Formula & System & Theory & Remark & Charge state stable throughout the bandgap of 4H-SiC [e] \\
\hline
V_C near the SiO₂/4H-SiC(11̄00) interface & depth 0.2 Å on the 4H-SiC side of interface 2, 1O+3Si coordination & TASK & one site in one model; shallow levels aren't counted; the defect moves or rebonds away from this site; includes a wider rearrangement of the stack & 0.00 \\